{"formula": "the reactant complex of the gas-phase ligand exchange Rh(C2H4)2Cp + AlCl3 → Rh(C2H4)2Cl + AlCpCl2", "case": "singlet", "xc": "ωB97M-V//ωB97X-D3(BJ)", "remark": "not checked against measurements", "relative enthalpy at 298 K (vs. separated reactants) [kJ mol⁻¹]": -114.5}
{"formula": "Si DB with three O nearest neighbours near the interface of SiO2/4H-SiC, polar faces", "case": "4.6 Å into the amorphous SiO2 from interface 1, the Si face, (0001), of 4H-SiC against SiO2, total charge 0, reaction: Si-Cl + H2O → Si-OH + HCl", "xc": "HISS", "remark": "one path at one site in one model; the bonds that change differ from those named; an end point may not be fully relaxed; not checked against measurements", "initial-state energy relative to the isolated neutral passivated site and gas-phase H2O [eV]": -0.11, "energy of the activated complex (ref. charge-neutral passivated site alone and free H2O) [eV]": 1.30}
{"formula": "vitreous Sc2O3", "case": "reaction Sc-O + H2O → Sc-OH + H-O of one molecule with one Sc-O bond, at one 2.04 Å bond picked as typical, with the attacked Sc bonded to 5 O, and the leaving O to 4 Sc at angles of 88°, 89° and 134° to the bond, before the molecule comes", "xc": "r²SCAN+rVV10", "remark": "a learned potential made the glass", "net Bader charge of the scandium atom under attack [e]": 2.00, "atoms-in-molecules (AIM) net charge of the leaving oxygen [e]": -1.42}
{"formula": "titanium silicide (TiSi2)", "sg": "Fddd, no. 70", "case": "random distribution of interstitial hydrogen, defect-to-lattice-site ratio 11.9:100, frozen ions, orientationally averaged", "xc": "PBEsol + Kubo-Greenwood", "remark": "not checked against measurements; the extrapolation to zero broadening is over 20% unsure", "ρ_res [μΩ-cm]": 17.2, "ρ_res/c (c = defect concentration) [μΩ cm per % of sites]": 1.4}
{"formula": "COOH(a) → COH(a) + O(a) on the Co(0001) facet", "xc": "r²SCAN+rVV10//rev-vdW-DF2", "remark": "the same calculation in rev-vdW-DF2 missed its lab check", "transition-state energy relative to the adsorbed reactant [eV]": 0.91}
{"formula": "β-Si3N4", "sg": "P63/m", "case": "Re on Si's site, net spin 1 μB at charge -4 and 2 μB at charge -5, in a metastable form at charge -5", "xc": "HISS", "remark": "one charge is never the lowest (negative U); an unsure charge correction; such values missed their lab check", "luminescence band width at 0 K for capture of a hole by the defect with charge -5 [eV]": 0.52}
{"formula": "amorphous Al2O3 with 7.2 OH/nm²", "case": "reaction RuCpEt(CO)2 → Ru(C5H5)Et(CO)* + CO (RuCpEt(CO)2 = dicarbonyl(cyclopentadienyl)(ethyl)ruthenium), 1.11 nm² periodic slab, gas held at 10 Pa", "xc": "transition-state theory on r²SCAN+rVV10", "remark": "this method missed its lab check on sticking probabilities; includes a surface proton's move; one patch of a glass that a learned potential made; the slab has a lower form; with estimated vibrations", "base-10 logarithm of the per-site net rate in s⁻¹ at 150 °C, assuming no competing reactions": -16.6, "base-10 logarithm of the per-site net rate in s⁻¹ at 250 °C, assuming no competing reactions": -13.8, "base-10 logarithm of the per-site net rate in s⁻¹ at 350 °C, assuming no competing reactions": -11.8, "base-10 logarithm of the per-site net rate in s⁻¹ at 450 °C, assuming no competing reactions": -10.4}
{"formula": "amorphous oxide of In and Zn in the atomic ratio 2:1", "case": "O atom (bonded to 3 In; 3.13 Å from the defect) at an O vacancy holding two H (charge 0; as two H on metals; the missing O was bonded to 4 In; nearest metals In at 2.1 Å, In at 2.2 Å, In at 2.7 Å, In at 3.0 Å and In at 3.5 Å)", "xc": "HSE06 on r²SCAN geometries", "remark": "such values missed their lab check; a learned potential made the glass; the structure isn't a minimum in HSE06", "NQCC C_Q for ¹⁷O [MHz]": 5.89}
{"formula": "rhombohedral LiNbO3", "sg": "R3c, no. 161", "case": "Ce incorporated on the Li sublattice", "xc": "DFT-HSE06", "remark": "not checked against measurements", "ZPL for capture of a valence-band hole (initial charge state +2) [eV]": 2.95, "relaxation energy for hole capture in charge state +2 [eV]": 1.11, "avg. phonon energy (h⁺ capture at q = +2) [meV]": 70, "Huang–Rhys factor (lower bound) for hole capture in the +2 charge state": 15.9, "classical activation barrier to radiationless hole capture at a centre of charge +2 [eV]": 0.77, "peak photon energy emitted if hole capture by the +2 charge state is radiative [eV]": 1.85}
{"formula": "amorphous In-Ga-Zn-O (In:Ga:Zn = 1:3:2)", "case": "O atom (bonded to 1 Ga and 2 Zn; 3.67 Å from the defect) at an O vacancy (charge +2; the missing O was bonded to 1 Ga and 2 Zn; nearest metals Zn at 2.4 Å, Zn at 2.6 Å, Ga at 2.8 Å, Ga at 3.4 Å and Ga at 3.4 Å)", "xc": "DFT-r2SCAN", "remark": "not checked against measurements; a learned potential made the glass; without the cell's charged background, about 0.2 eV higher per unit of positive charge; with the core hole its sign may differ", "initial-state O 1s core-level binding energy shift relative to the O average in the defect-free film [eV]": -0.18, "O 1s binding energy shift without final-state effects, relative to the same atom in the absence of the defect [eV]": -0.04}
{"formula": "hydroxylated monoclinic HfO2(-111), with 2.3 terminal OH and 2.3 bridging OH per nm²", "case": "surface Hf atom (bonded to 7 O, and to O of the adsorbate; 1.8 Å below the adsorbate-free surface's top heavy atom) beside adsorbed atomic O, coverage 0.76 per nm²", "xc": "PBEsol ΔSCF on r²SCAN+rVV10 geometries", "remark": "its lab check passed, but had no case like this; less sure for a transition metal in a compound", "XPS chemical shift of Hf 4f7/2 from the substrate component [eV]": 0.12}
{"formula": "wurtzite AlN", "sg": "P63mc, no. 186", "case": "Si incorporated on the N sublattice, q = -1, defect density 1×10²⁰ cm⁻³, without phonon-carrier scattering", "xc": "r²SCAN + T-matrix and Boltzmann transport", "remark": "this method missed its lab check on dopants that give free carriers; the defect's scattering is probably a little low; the change in the bonds probably reaches beyond the atoms calculated", "mean phonon-defect scattering rate τ⁻¹ at a frequency of 2 THz [ns⁻¹]": 0.98, "mean phonon-defect scattering rate τ⁻¹ at a frequency of 3 THz [ns⁻¹]": 7.6, "mean phonon-defect scattering rate τ⁻¹ at a frequency of 4 THz [ns⁻¹]": 54, "mean phonon-defect scattering rate τ⁻¹ at a frequency of 6 THz [ns⁻¹]": 180, "mean phonon-defect scattering rate τ⁻¹ at a frequency of 8 THz [ns⁻¹]": 150, "mean phonon-defect scattering rate τ⁻¹ at a frequency of 12 THz [ns⁻¹]": 130}
{"formula": "COOH* → CO2* + H* on the Mo/N-terminated β-Mo2N(001) surface", "xc": "rev-vdW-DF2", "remark": "not checked against measurements", "reaction energy with each species adsorbed separately [eV]": -0.79}
{"formula": "the gas-phase ion-pair formation e⁻ + VOF → VO⁺ + F⁻ + e⁻", "xc": "r²SCAN-D4//ωB97X-D3(BJ)", "remark": "not checked against measurements", "thermodynamic threshold (T = 0 K) [eV]": 9.86}
{"formula": "gaseous SiCl2(PH3)", "case": "name: dichloro(phosphine)silicon", "xc": "ωB97M-V without VV10//ωB97X-D3(BJ)", "molecular dipole moment [D]": 4.49}
{"formula": "bare (110) face of tungsten", "case": "reaction SiH3(NiPr2) → SiH3* + NiPr2* (SiH3(NiPr2) = (diisopropylamino)silane), 1.13 nm² periodic slab, gas held at 10 Pa", "xc": "transition-state theory on optB88-vdW//r²SCAN+rVV10", "remark": "r2SCAN+rVV10 missed its lab check on sticking probabilities; the product can fall back, so it assumes a further step that takes 1 s; with estimated vibrations", "base-10 logarithm of the per-site net rate in s⁻¹ at 150 °C, assuming no competing reactions": -2.4, "base-10 logarithm of the per-site net rate in s⁻¹ at 250 °C, assuming no competing reactions": -1.9, "base-10 logarithm of the per-site net rate in s⁻¹ at 350 °C, assuming no competing reactions": -1.6, "base-10 logarithm of the per-site net rate in s⁻¹ at 450 °C, assuming no competing reactions": -1.3}
{"formula": "(101) face of low cristobalite (SiO2) bearing 4.9 F atoms per nm²", "case": "etch step (*O)SiF3 + H2O(g) → *OH + SiF3(OH)(g) (H2O breaking the last Si-O back bond; once the site has reacted with 2 HF), 1.63 nm² slab model", "xc": "transition-state theory on HSE06-D3(BJ)//r²SCAN+rVV10", "remark": "r2SCAN+rVV10 missed its lab check on barriers", "log10 of the elementary-step rate per free surface site in s⁻¹ from the gas at p = 1 Torr and T = 25 °C": -12.2, "log10 of the elementary-step rate per free surface site in s⁻¹ from the gas at p = 1 Torr and T = 250 °C": -6.2, "log10 of the elementary-step rate per free surface site in s⁻¹ from the gas at p = 1 Torr and T = 600 °C": -2.8, "log₁₀ of the surface reaction rate constant k (s⁻¹) from the adsorbed state at 25 °C": -9.2, "log₁₀ of the surface reaction rate constant k (s⁻¹) from the adsorbed state at 250 °C": -0.1, "log₁₀ of the surface reaction rate constant k (s⁻¹) from the adsorbed state at 600 °C": 4.7}
{"formula": "vitreous GeO2", "case": "reaction Ge-O + HF → Ge-F + H-O of one molecule with one Ge-O bond, one site chosen for a low-lying TS, d(Ge–O) = 1.76 Å, ∠Ge–O–Ge = 110°, 4 O on the attacked Ge, 2 Ge on the leaving O", "xc": "PBE0-D3(BJ) on r²SCAN+rVV10 geometries", "remark": "barely checked against measurements; a learned potential made the glass; probably about 0.2 eV too low, to judge by coupled cluster on molecules; the attacked bond doesn't fully break", "ΔE‡ (relative to the separated gas molecule and glass) [eV]": 0.14}
{"formula": "single gas-phase pair of neutral P and Ta atoms", "case": "lowest-lying state found, central collision (b = 0), energy in the centre-of-mass frame", "xc": "scalar-relativistic Hartree-Fock", "remark": "not checked against measurements", "internuclear separation at closest approach for E = 1000 eV [angstrom]": 0.570, "internuclear separation at closest approach for E = 3000 eV [angstrom]": 0.4005}
{"formula": "amorphous In-Ga-Zn-O (In:Ga:Zn = 3:1:1)", "case": "O atom (bonded to 3 In and 1 Ga; to 4 In without the defect; 3.76 Å from the defect) at interstitial H (charge -1; as a hydroxyl; nearest metals In at 2.7 Å, In at 2.8 Å, In at 2.9 Å, In at 3.0 Å and Zn at 3.1 Å)", "xc": "HSE06 on r²SCAN geometries", "remark": "such values missed their lab check; a learned potential made the glass; metals trap two of the electrons, and in HSE06 such forms are almost never as stable as charge +1; includes a lasting rearrangement of the glass", "NQCC C_Q for ¹⁷O [MHz]": 5.04}
{"formula": "gas-phase reaction La(OtBu)3 + NH3 → La(NH2)(OtBu)2 + tBuOH", "xc": "r²SCAN-D4//PBE0-D3(BJ)", "remark": "not checked against measurements", "298 K reaction enthalpy [kJ mol⁻¹]": 92.6}
{"formula": "gas-phase dissociative ionization e⁻ + HfBr(NMe2)2 → Hf(NMe2)2⁺ + Br + 2 e⁻", "xc": "B2GP-PLYP-D3(BJ)//ωB97X-D3(BJ)", "remark": "not checked against measurements", "thermodynamic threshold (T = 0 K) [eV]": 10.30}
{"formula": "SiF4 adsorbed on Ti5Si3(0001) exposing both Si and Ti atoms", "xc": "detailed balance with unit sticking on r²SCAN+rVV10//rev-vdW-DF2", "remark": "the same calculation in rev-vdW-DF2 missed its lab check on binding energies; run without spin, with rev-vdW-DF2's change with spin added; the program warned about an electronic state", "log10 k_des (s⁻¹) at 200 °C": -0.5, "log10 k_des (s⁻¹) at 300 °C": 2.4, "log10 k_des (s⁻¹) at 400 °C": 4.4}
{"formula": "CH3C(CH3)NH adsorbed on CoSi(100) exposing both Co and Si atoms", "xc": "rev-vdW-DF2", "shortest C-Co distance (adsorbate C, surface Co) [angstrom]": 2.06, "shortest N-Si distance (adsorbate N, surface Si) [angstrom]": 1.87, "shortest N-Co distance (adsorbate N, surface Co) [angstrom]": 2.01, "r(C–C) within the adsorbate [angstrom]": 1.51, "adsorbate C–N bond length [angstrom]": 1.40}
{"formula": "Mo on Hf's site in a stack of monoclinic HfO2(010) between Mo(110) electrodes with 5.6 more O per nm²", "case": "interface 1, m-HfO2 side, 3.2 Å from the electrode's surface plane, site bonded to 7 O, 9.4×10¹³ /cm²", "xc": "DFT-HSE06", "remark": "one site in one model", "ΔN_Bader of the electrode due to the defect (positive for electrons gained)": 0.00, "Bader charge on Mo [e]": 2.35}
{"formula": "oxygen interstitial (O_i) in a-InGaZnO4 quenched at a rate of 270 K/ps", "case": "at a site where it rests at charge 0 as a peroxide ion, with O bonded to Ga at 2.10 Å, In at 2.19 Å, Ga at 2.28 Å, and O bonded to In at 2.22 Å, In at 2.24 Å, Fermi level at the conduction band minimum, against ½O2", "xc": "DFT-HSE06", "remark": "a learned potential made the glass; not checked against measurements, and a related check on crystals missed; one site in one model", "defect formation energy, q = 0 [eV]": 1.01}
{"formula": "Cu", "sg": "Fm-3m", "case": "Pd on Cu's site", "xc": "DFT-PBEsol", "remark": "this method missed its lab check", "Ω_rel [Å^3]": 3.8, "dE_f/dε for biaxial strain in the (111) plane, tension positive [meV/%]": -51, "strain derivative of the defect formation energy under uniaxial tension along [100] [meV/%]": -7}
{"formula": "surface reaction CCHCHCHC_ads → CCHCHCC_ads + H_ads on CoAl(110), Al/Co termination", "xc": "harmonic transition-state theory on r²SCAN+rVV10//rev-vdW-DF2", "remark": "the same calculation in rev-vdW-DF2 missed its lab check on barriers; the slab's lower magnetic state isn't used", "log10 of the backward rate constant in site⁻¹ s⁻¹ at 300 °C and unit coverages": -0.9}
{"formula": "layered hexagonal AlN doped with 8.33 cat% Er, held flat", "case": "fully relaxed Al44Er4N48 supercell, one special quasi-random structure", "xc": "r²SCAN+rVV10", "remark": "the same calculation in HSE06 missed its lab check; 4f levels left out", "calculated band gap (counting any defect levels) [eV]": 3.4}
{"formula": "Al3Hf", "sg": "I4/mmm", "case": "randomly placed Hf atoms on Al sites, D022 structure, 6.2 per 100 lattice sites, or 8% of the Al sites, atoms at rest, averaged over directions", "xc": "r²SCAN + Kubo-Greenwood on PBEsol geometries", "remark": "not checked against measurements; spin-orbit coupling, which is left out, would probably raise it", "ρ_res [μΩ-cm]": 138, "ρ_res/c (c = defect concentration) [μΩ cm per % of sites]": 22}
{"formula": "H-covered Si(001)-2×1", "case": "reaction SiHSiH3(g) + H* → SiH2(SiH3)* (insertion in a surface bond) at a surface Si atom, lateral cell area of 2.36 nm²", "xc": "r²SCAN+rVV10", "remark": "not checked against measurements; a structure isn't fully relaxed", "E_rxn (product vs. separated reactants) [eV]": -3.02}
{"formula": "calcium silicide (CaSi)", "sg": "Cmcm, no. 63", "case": "Si lattice sites left vacant at random, 6.2 defects per 100 lattice sites, i.e. 12% of the Si sublattice", "xc": "r²SCAN on PBEsol geometries", "approx. Ca share of PDOS(EF) [%]": 66, "approx. Si share of PDOS(EF) [%]": 34}